Relaxed structures from a DFT study of SiH3SiHSiH3 adsorbed on Ni/Si-terminated NiSi(111) precovered with 1.9 (EtCp) per nm²

They can include metastable forms and reference structures, such as a clean host or a free molecule. Learned potentials proposed many of the starting structures, and made any amorphous part.

A slab (C21H34Ni56Si67), relaxed in rev-vdW-DF2 with the first 68 atoms held:
178
Lattice="12.7812 0 0 -2.3901 12.0786 0 0 0 27.5" pbc="T T F"
Si 12.391 1.375 6
Si 5.402 4.395 6
Si 11.195 7.415 6
Si 4.207 10.434 6
Ni 7.761 0.351 6.214
Ni 0.773 3.371 6.214
Ni 6.566 6.391 6.214
Ni -0.422 9.41 6.214
Si 2.795 2.331 6.349
Si 8.588 5.351 6.349
Si 1.6 8.37 6.349
Si 7.393 11.39 6.349
Si 8.068 2.721 6.425
Si 1.08 5.741 6.425
Si 6.873 8.76 6.425
Si -0.115 11.78 6.425
Ni 10.09 1.681 6.56
Ni 3.102 4.701 6.56
Ni 8.895 7.721 6.56
Ni 1.907 10.74 6.56
Si 5.46 0.657 6.774
Si 11.253 3.677 6.774
Si 4.265 6.697 6.774
Si 10.058 9.716 6.774
Ni 4.741 2.824 7.511
Ni 10.534 5.844 7.511
Ni 3.546 8.863 7.511
Ni 9.339 11.883 7.511
Ni 1.213 1.257 7.78
Ni 7.007 4.277 7.78
Ni 0.018 7.296 7.78
Ni 5.811 10.316 7.78
Si 7.483 0.404 8.517
Si 0.494 3.424 8.517
Si 6.288 6.443 8.517
Si -0.701 9.463 8.517
Ni 8.646 2.4 8.731
Ni 1.658 5.42 8.731
Ni 7.451 8.439 8.731
Ni 0.463 11.459 8.731
Si 10.668 1.36 8.866
Si 3.16 1.75 8.942
Si 3.68 4.379 8.866
Si 8.953 4.77 8.942
Si 9.473 7.399 8.866
Si 1.965 7.789 8.942
Si 2.485 10.419 8.866
Si 7.758 10.809 8.942
Ni 5.182 0.71 9.077
Ni 10.975 3.73 9.077
Ni 3.987 6.749 9.077
Ni 9.78 9.769 9.077
Si 6.345 2.706 9.291
Si -0.643 5.725 9.291
Si 5.15 8.745 9.291
Si -1.838 11.765 9.291
Ni -0.167 1.853 10.028
Ni 5.627 4.873 10.028
Ni -1.362 7.892 10.028
Ni 4.432 10.912 10.028
Ni 9.087 0.286 10.296
Ni 2.099 3.305 10.296
Ni 7.892 6.325 10.296
Ni 0.903 9.345 10.296
Si 8.368 2.453 11.033
Si 1.38 5.472 11.033
Si 7.173 8.492 11.033
Si 0.185 11.512 11.033
Ni 3.747 1.445 11.25
Ni 9.52 4.462 11.251
Ni 2.551 7.488 11.268
Ni 8.335 10.515 11.272
Si 5.744 0.373 11.419
Si 11.041 0.771 11.441
Si 11.528 3.396 11.405
Si 4.571 6.41 11.399
Si 9.843 6.809 11.446
Si 10.339 9.432 11.414
Si 2.844 9.853 11.432
Si 4.055 3.785 11.471
Ni 6.078 2.725 11.581
Ni -0.908 5.743 11.575
Ni 4.862 8.764 11.562
Ni -2.102 11.786 11.575
Si 1.481 1.713 11.726
Si 0.269 7.757 11.727
Si 7.234 4.756 11.836
Si 6.059 10.76 11.786
Ni 7.649 0.868 12.608
Ni 0.65 3.903 12.595
Ni 6.514 6.923 12.578
Ni -0.551 9.951 12.605
Ni 9.93 2.323 12.794
Ni 2.945 5.355 12.812
Ni 8.764 8.382 12.812
Ni 1.745 11.399 12.823
Ni 11.574 0.361 13.65
Si 9.229 4.386 13.623
Ni 3.297 9.437 13.63
Si 3.426 1.395 13.652
Ni 4.598 3.445 13.698
Ni 10.416 6.399 13.661
Si 2.152 7.396 13.651
Si 8.011 10.422 13.673
Ni 1.082 1.684 13.861
Si 4.867 5.847 13.936
Ni -0.134 7.715 13.87
Si 5.264 8.377 13.937
Si 6.758 2.524 14.012
Si 11.822 2.668 14.025
Si -0.21 5.512 14.03
Ni 5.692 10.621 13.966
Si -1.437 11.562 14.023
Si 3.67 11.716 14.013
Ni 6.897 4.778 14.102
Si 10.633 8.716 14.065
Si 9.333 0.638 14.216
Si 2.334 3.65 14.218
Si 8.216 6.736 14.235
Si 1.091 9.715 14.244
C 7.121 1.646 15.72
C 0.142 4.65 15.74
C 6.262 0.354 15.81
C 11.996 3.409 15.826
H 6.872 4.572 15.762
C -1.095 10.734 15.75
C 8.579 1.155 15.933
C 10.776 9.482 15.859
C 1.577 4.084 15.956
C 0.345 10.187 15.979
H 5.288 0.52 16.3
H 11.011 3.633 16.262
Si 7.268 6.064 16.257
H 9.779 9.698 16.275
H 2.931 1.375 16.448
H 9.221 1.891 16.447
H 6.847 2.353 16.527
H 2.234 4.789 16.489
H -0.097 5.369 16.546
H 0.998 10.916 16.485
C 4.773 11.449 16.518
H -1.342 11.464 16.544
C 0.041 2.412 16.583
C 1.345 2.774 16.673
H 2.003 7.909 16.652
C -1.174 8.518 16.653
C 0.121 8.904 16.745
H 8.106 11.457 16.661
C 6.041 11.922 16.651
H 4.733 8.096 16.915
H 6.968 9.231 16.853
H 4.423 10.479 16.878
H 12.413 1.472 16.964
H 4.189 5.747 17.028
H 11.213 7.58 17.052
H 4.087 3.404 17.236
C 2.455 1.958 17.267
Si 5.26 6.756 17.298
C 7.231 11.325 17.331
H 10.183 5.269 17.393
C 1.239 8.17 17.414
C 7.112 9.864 17.743
H 0.861 7.218 17.822
Si 8.814 5.513 17.939
H 2.025 1.214 17.957
C 3.551 2.77 17.961
H 2.355 9.913 18.133
H 7.458 11.958 18.212
H 8.024 9.526 18.26
H 4.29 2.102 18.428
H 6.261 9.702 18.421
C 1.917 8.983 18.526
H 3.138 3.423 18.745
H 8.395 4.303 18.717
H 5.508 6.775 18.781
H 8.9 6.669 18.888
H 2.728 8.404 18.992
H 1.195 9.255 19.309

A slab (C21H34Ni56Si67), relaxed in rev-vdW-DF2 with the first 68 atoms held:
178
Lattice="12.7812 0 0 -2.3901 12.0786 0 0 0 27.5" pbc="T T F"
Si 12.391 1.375 6
Si 5.402 4.395 6
Si 11.195 7.415 6
Si 4.207 10.434 6
Ni 7.761 0.351 6.214
Ni 0.773 3.371 6.214
Ni 6.566 6.391 6.214
Ni -0.422 9.41 6.214
Si 2.795 2.331 6.349
Si 8.588 5.351 6.349
Si 1.6 8.37 6.349
Si 7.393 11.39 6.349
Si 8.068 2.721 6.425
Si 1.08 5.741 6.425
Si 6.873 8.76 6.425
Si -0.115 11.78 6.425
Ni 10.09 1.681 6.56
Ni 3.102 4.701 6.56
Ni 8.895 7.721 6.56
Ni 1.907 10.74 6.56
Si 5.46 0.657 6.774
Si 11.253 3.677 6.774
Si 4.265 6.697 6.774
Si 10.058 9.716 6.774
Ni 4.741 2.824 7.511
Ni 10.534 5.844 7.511
Ni 3.546 8.863 7.511
Ni 9.339 11.883 7.511
Ni 1.213 1.257 7.78
Ni 7.007 4.277 7.78
Ni 0.018 7.296 7.78
Ni 5.811 10.316 7.78
Si 7.483 0.404 8.517
Si 0.494 3.424 8.517
Si 6.288 6.443 8.517
Si -0.701 9.463 8.517
Ni 8.646 2.4 8.731
Ni 1.658 5.42 8.731
Ni 7.451 8.439 8.731
Ni 0.463 11.459 8.731
Si 10.668 1.36 8.866
Si 3.16 1.75 8.942
Si 3.68 4.379 8.866
Si 8.953 4.77 8.942
Si 9.473 7.399 8.866
Si 1.965 7.789 8.942
Si 2.485 10.419 8.866
Si 7.758 10.809 8.942
Ni 5.182 0.71 9.077
Ni 10.975 3.73 9.077
Ni 3.987 6.749 9.077
Ni 9.78 9.769 9.077
Si 6.345 2.706 9.291
Si -0.643 5.725 9.291
Si 5.15 8.745 9.291
Si -1.838 11.765 9.291
Ni -0.167 1.853 10.028
Ni 5.627 4.873 10.028
Ni -1.362 7.892 10.028
Ni 4.432 10.912 10.028
Ni 9.087 0.286 10.296
Ni 2.099 3.305 10.296
Ni 7.892 6.325 10.296
Ni 0.903 9.345 10.296
Si 8.368 2.453 11.033
Si 1.38 5.472 11.033
Si 7.173 8.492 11.033
Si 0.185 11.512 11.033
Ni 3.746 1.446 11.248
Ni 9.519 4.46 11.257
Ni 2.55 7.487 11.263
Ni 8.338 10.514 11.27
Si 5.743 0.373 11.419
Si 11.04 0.77 11.447
Si 11.522 3.388 11.414
Si 4.574 6.415 11.396
Si 9.844 6.807 11.443
Si 10.339 9.431 11.415
Si 2.845 9.852 11.434
Si 4.056 3.785 11.47
Ni 6.08 2.725 11.583
Ni -0.908 5.738 11.571
Ni 4.867 8.769 11.573
Ni -2.102 11.785 11.575
Si 1.481 1.712 11.727
Si 0.268 7.756 11.729
Si 7.233 4.759 11.836
Si 6.063 10.762 11.764
Ni 7.649 0.865 12.602
Ni 0.649 3.9 12.592
Ni 6.512 6.925 12.585
Ni -0.552 9.951 12.606
Ni 9.923 2.307 12.815
Ni 2.945 5.358 12.806
Ni 8.763 8.377 12.816
Ni 1.743 11.402 12.817
Si 3.422 1.396 13.647
Si 9.23 4.378 13.629
Si 2.155 7.4 13.645
Ni 3.294 9.442 13.636
Ni 11.57 0.355 13.655
Ni 4.602 3.444 13.694
Ni 10.424 6.395 13.652
Si 8.002 10.412 13.673
Ni 1.083 1.685 13.863
Si 4.863 5.846 13.927
Ni -0.129 7.718 13.875
Ni 5.671 10.606 13.923
Si 6.79 2.533 14.004
Si 11.823 2.661 14.035
Si -0.208 5.513 14.022
Si 5.251 8.369 13.958
Si -1.439 11.563 14.025
Si 3.665 11.723 14.014
Ni 6.888 4.785 14.103
Si 10.635 8.716 14.061
Si 9.321 0.591 14.228
Si 2.337 3.655 14.212
Si 8.232 6.719 14.234
Si 1.092 9.724 14.242
C 7.123 1.651 15.712
C 0.147 4.66 15.733
C 6.203 0.404 15.804
C 12.014 3.41 15.831
H 6.772 4.598 15.756
C -1.091 10.735 15.752
C 8.556 1.091 15.944
C 1.589 4.112 15.947
C 10.785 9.478 15.857
C 0.352 10.193 15.977
H 5.213 0.628 16.231
H 11.032 3.626 16.279
Si 7.356 6.019 16.274
H 9.791 9.688 16.283
H 2.983 1.435 16.461
H 9.213 1.812 16.457
H 6.878 2.371 16.518
H 2.243 4.831 16.466
H -0.097 5.38 16.537
H 1.004 10.922 16.487
H -1.341 11.463 16.546
C 0.077 2.425 16.587
H 2.049 7.965 16.64
C -1.156 8.509 16.636
H 7.849 10.96 16.642
C 4.638 11.495 16.579
C 1.375 2.808 16.677
C 0.137 8.902 16.73
C 5.933 11.881 16.693
H 12.465 1.479 16.97
H 4.214 6.188 16.951
H 11.236 7.566 17.026
H 4.24 10.552 16.96
H 4.095 3.514 17.204
H 5.262 8.361 17.173
C 2.504 2.022 17.274
Si 5.462 6.896 17.379
C 1.26 8.17 17.393
C 7.046 11.157 17.38
H 10.328 5.545 17.47
H 0.902 7.19 17.75
H 6.688 10.175 17.73
Si 8.919 5.213 17.843
C 3.588 2.872 17.943
H 2.096 1.281 17.982
H 8.827 3.726 17.999
H 10.424 0.845 18.221
H 2.283 9.921 18.223
H 4.353 2.23 18.405
C 1.886 8.951 18.557
C 7.644 11.949 18.552
H 3.168 3.521 18.727
H 5.64 6.668 18.853
H 2.719 8.386 19.002
H 8.475 11.394 19.011
H 8.639 5.839 19.173
H 9.277 0.06 19.326
H 1.143 9.143 19.344

A slab (C21H34Ni56Si67), relaxed in rev-vdW-DF2 with the first 68 atoms held:
178
Lattice="12.7812 0 0 -2.3901 12.0786 0 0 0 27.5" pbc="T T F"
Si 12.391 1.375 6
Si 5.402 4.395 6
Si 11.195 7.415 6
Si 4.207 10.434 6
Ni 7.761 0.351 6.214
Ni 0.773 3.371 6.214
Ni 6.566 6.391 6.214
Ni -0.422 9.41 6.214
Si 2.795 2.331 6.349
Si 8.588 5.351 6.349
Si 1.6 8.37 6.349
Si 7.393 11.39 6.349
Si 8.068 2.721 6.425
Si 1.08 5.741 6.425
Si 6.873 8.76 6.425
Si -0.115 11.78 6.425
Ni 10.09 1.681 6.56
Ni 3.102 4.701 6.56
Ni 8.895 7.721 6.56
Ni 1.907 10.74 6.56
Si 5.46 0.657 6.774
Si 11.253 3.677 6.774
Si 4.265 6.697 6.774
Si 10.058 9.716 6.774
Ni 4.741 2.824 7.511
Ni 10.534 5.844 7.511
Ni 3.546 8.863 7.511
Ni 9.339 11.883 7.511
Ni 1.213 1.257 7.78
Ni 7.007 4.277 7.78
Ni 0.018 7.296 7.78
Ni 5.811 10.316 7.78
Si 7.483 0.404 8.517
Si 0.494 3.424 8.517
Si 6.288 6.443 8.517
Si -0.701 9.463 8.517
Ni 8.646 2.4 8.731
Ni 1.658 5.42 8.731
Ni 7.451 8.439 8.731
Ni 0.463 11.459 8.731
Si 10.668 1.36 8.866
Si 3.16 1.75 8.942
Si 3.68 4.379 8.866
Si 8.953 4.77 8.942
Si 9.473 7.399 8.866
Si 1.965 7.789 8.942
Si 2.485 10.419 8.866
Si 7.758 10.809 8.942
Ni 5.182 0.71 9.077
Ni 10.975 3.73 9.077
Ni 3.987 6.749 9.077
Ni 9.78 9.769 9.077
Si 6.345 2.706 9.291
Si -0.643 5.725 9.291
Si 5.15 8.745 9.291
Si -1.838 11.765 9.291
Ni -0.167 1.853 10.028
Ni 5.627 4.873 10.028
Ni -1.362 7.892 10.028
Ni 4.432 10.912 10.028
Ni 9.087 0.286 10.296
Ni 2.099 3.305 10.296
Ni 7.892 6.325 10.296
Ni 0.903 9.345 10.296
Si 8.368 2.453 11.033
Si 1.38 5.472 11.033
Si 7.173 8.492 11.033
Si 0.185 11.512 11.033
Ni 3.742 1.445 11.245
Ni 9.525 4.465 11.276
Ni 2.55 7.488 11.274
Ni 8.336 10.511 11.268
Si 5.739 0.38 11.419
Si 11.035 0.771 11.446
Si 11.516 3.379 11.43
Si 4.562 6.397 11.423
Si 10.321 9.414 11.432
Si 2.845 9.852 11.43
Si 4.053 3.782 11.501
Si 9.841 6.806 11.45
Ni 6.083 2.737 11.605
Ni -0.912 5.735 11.571
Ni 4.864 8.764 11.568
Ni -2.109 11.778 11.57
Si 1.478 1.71 11.725
Si 7.24 4.751 11.748
Si 0.267 7.751 11.723
Si 6.064 10.756 11.765
Ni 7.647 0.852 12.601
Ni 0.645 3.894 12.585
Ni 6.497 6.922 12.56
Ni -0.558 9.938 12.584
Ni 9.916 2.301 12.827
Ni 2.945 5.361 12.821
Ni 8.752 8.335 12.832
Ni 1.735 11.395 12.811
Ni 11.558 0.339 13.645
Si 3.409 1.393 13.649
Ni 3.278 9.428 13.628
Ni 4.59 3.437 13.731
Si 9.157 4.351 13.672
Ni 10.373 6.373 13.651
Si 2.135 7.39 13.658
Si 7.999 10.382 13.675
Ni 1.082 1.683 13.86
Ni 6.839 4.725 13.903
Ni -0.149 7.711 13.861
Si 5.234 8.338 13.949
Ni 5.659 10.58 13.922
Si 6.809 2.518 14.034
Si -0.259 5.506 13.993
Si 4.879 5.83 14.007
Si -1.452 11.559 13.979
Si 3.658 11.711 14.004
Si 11.818 2.63 14.058
Si 10.611 8.674 14.097
Si 9.314 0.565 14.229
Si 2.317 3.665 14.233
Si 1.071 9.713 14.237
Si 8.132 6.628 14.274
C 7.123 1.619 15.725
C 0.097 4.676 15.704
C -1.114 10.754 15.704
C 6.19 0.38 15.799
C 11.994 3.409 15.838
C 10.788 9.489 15.871
C 8.55 1.042 15.952
C 1.545 4.171 15.952
C 0.332 10.252 15.957
H 5.198 0.609 16.221
H 11.003 3.627 16.266
H 9.792 9.713 16.282
H 2.19 4.928 16.432
H 0.981 11.021 16.412
H 9.212 1.749 16.478
H 6.884 2.332 16.538
H -0.178 5.41 16.482
H -1.386 11.504 16.468
Si 7.731 6.933 16.586
H 7.809 10.869 16.644
C 4.61 11.456 16.568
C 0.065 2.488 16.669
C -1.145 8.596 16.734
C 5.91 11.826 16.686
H 3.21 1.91 16.773
C 1.344 2.924 16.774
H 2.039 8.09 16.801
C 0.135 9.03 16.816
H 4.198 10.518 16.949
H 12.458 1.569 17.113
H 4.701 8.043 17.059
H 8.319 8.233 17.069
H 8.621 3.919 17.234
H 4.831 5.626 17.239
H 11.248 7.69 17.202
C 7.006 11.085 17.378
C 2.492 2.318 17.516
Si 5.561 6.905 17.509
C 1.296 8.441 17.55
H 10.392 5.5 17.69
H 6.63 10.111 17.729
Si 8.912 5.285 17.774
H 3.047 3.138 18.008
H 0.522 6.454 18.031
H 1.64 0.382 18.086
H 1.814 9.265 18.08
H 10.422 0.754 18.216
C 2.13 1.252 18.547
C 0.971 7.322 18.535
C 7.617 11.869 18.549
H 1.882 6.978 19.044
H 5.722 7.029 18.998
H 8.431 11.296 19.016
H 3.031 0.889 19.061
H 8.538 5.288 19.225
H 9.25 0.002 19.319
H 1.445 1.657 19.306
H 0.261 7.666 19.302
